DFT (PBEsol) predicts that In2Ga3P2Sb3 (Imm2) has a calculated Eg of 0.2 eV.
PET-OMAD-S (machine-learned potential) predicts that the (111) facet of silicon (Si) (d_slab = 15.7 Å, hydrogen termination) has a surface energy referenced to the bulk and molecular H2 of 0.117 J/m^2.
DFT (PBEsol) predicts that Ge substituting for N (site 5 of 6) in In2Ga3AlN6 (P3m1) (4.17% Ge) has a calculated HOMO-LUMO gap of 0.000 eV.
PET-OMat-S (machine-learned potential) predicts that NaCl-type cesium iodide(001) surface (t_film = 15.3 Å) has a surface formation energy of 0.1 J/m^2.
Experiment gives SiO2 (amorphous) an ionisation energy of 9.4 eV. DFT (LDA) gives α-quartz silicon dioxide(0001) surface (t_film = 7.3 Å) a VBM depth below vacuum of 8.5 eV.
DFT (r2SCAN) predicts that Mg3Sc (Pm-3m) has a DOS within ~0.2 eV of EF of 0.805 states/eV per atom and a Fermi-surface average of vF of 4.804 10⁵ m/s.
MACE-MPA-0 (machine-learned potential) predicts that a neutral missing O atom (next to 3 Mg and 1 Pb) in cubic Mg4SnPbO8 (No. 216) (28-atom supercell, referenced to the pure elements) has an E_f of 2.2 eV.
DFT (PBE) predicts that a neutral Nb antisite on the vanadium site in orthorhombic NbVN2 (No. 51) (calculated in a cell of 32 atoms) has a DOS within ~0.4 eV of EF of 0.336 states/eV per atom.